{"formula": "FeCl3", "sg": "R-3c, no. 167", "xc": "r2SCAN+U", "D_calc [g/cm3]": 3.10, "lab value": "FeCl3 (molysite, R-3): density 2.912 g/cm³ (calculated from cell, X-ray)"}
{"formula": "TlBiSe2", "sg": "R-3m, no. 166", "xc": "r2SCAN+rVV10", "calculated offset of the lowest direct gap above the band gap E_g in a free-standing single layer [eV]": 0.36, "depth of the highest occupied state below the vacuum level in an isolated layer [eV]": 5.29, "vacuum level difference across the freestanding monolayer [eV]": 1.60, "calculated band gap increase from bulk to freestanding monolayer [eV]": 0.88, "total magnetic moment per area of an isolated single layer [μB per nm²]": 0}